Crystal  Space group  System  lab value  Theory  Remark  Result
U2O4BrCl  -  sheet  -  TASK  -  net magnetization 0.25 μ_B/atom
Na₂ZnO₂  P2₁/c  sodium-site potassium (site 1 of 2), 1 in 16  -  HSE  -  calculated widest band gap in the vicinity of the Fermi level 3.092 eV; calculated gap between the highest occupied and lowest unoccupied levels 3.092 eV
Sr₃AsBi  Pmmn  (100) slab, 9.6 Å film  -  sX-LDA  -  electron affinity (EA) 3.68 eV
Hg₂Zn₃Te₅  R3m  -  -  PET-OMAD-S (machine-learned potential)  -  elastic stiffness c44 15.06 GPa; Poisson's ratio (Voigt–Reuss–Hill average) 0.337; longitudinal sound velocity vl (polycrystalline) 3.166 km/s; polycrystalline transverse sound velocity 1.571 km/s; elastic Debye temperature θD 167.9 K
Hf₂Zr₂VS₁₀  C2/m  -  -  HSE06+D3(BJ)  -  calculated widest band gap in the vicinity of the Fermi level 0.924 eV; calculated gap between the highest occupied and lowest unoccupied levels 0.924 eV; largest atomic spin magnetic moment 1.089 Bohr magnetons
BeGeN₂  -  slab model of the (110) surface, about 7 Å thick (on the ordered crystal's own axes), with Ca for the outermost Be  -  GGA-PBEsol  -  average nearest-neighbor distance ⟨dNN⟩ 1.815 Å; vertical height h between the lowest and highest atoms 7.210 Å; minimum distance d_min from a substitution site to any atom in the rest of the slab 2.250 Å
H₄CdCN₂OCl₂  P1̄  chlorine-site bromine (2-fold site), 1 in 8  -  MACE-MPA-0 (machine-learned potential)  doubtful: it includes the strain energy of another functional's geometry  substitution energy 0.33 eV
CaBi₂ZrO₆  R3  neutral interstitial oxygen, 30-atom cell, from the pure elements  -  HSE  -  E_f 0.85 eV
CaY₂Te₃  P3̄m1  neutral interstitial yttrium, 24-atom cell  -  HSE  -  density of states within about 0.4 eV of the Fermi energy 0.416 states/eV per atom
gamma-TiAl  -  aluminum-site cobalt, 1 in 16  -  LDA  doubtful: it includes the strain energy of another functional's geometry  substitution energy 0.55 eV
stannite Cu₂FeSnS₄  -  copper-site manganese, 1 in 8  -  r²SCAN  not the ground state  net spin magnetization integrated over the cell 20.04 Bohr magnetons; largest atomic spin magnetic moment 4.317 Bohr magnetons
Ni₃Sb₂As₂  P2₁/c  (010) slab, 6.4 Å film  -  HISS  -  E_vac − EF 4.98 eV
Cd₃Hg₃Zn₂Se₈  Cmm2  -  -  LDA  -  calculated gap between the highest occupied and lowest unoccupied levels 0.000 eV
AgGaSe₂  P4̄m2  -  AgGaSe2 (I-42d): band gap = 1.8 eV  HSEsol  -  calculated widest band gap in the vicinity of the Fermi level 0.793 eV; calculated gap between the highest occupied and lowest unoccupied levels 0.793 eV
Al5Si  P-62m  (10-10) surface, 16.9 Å film  -  HSE  doubtful: it includes the strain energy of another functional's geometry  surface energy per unit area 1.02 J m-2
GdTlS₂  R3̄m  neutral vacancy on the sulfur sublattice, 28-atom cell  -  GGA-PBEsol  -  average outward displacement of the defect's nearest neighbors 0.151 Å; largest displacement magnitude among host-lattice atoms 0.245 Å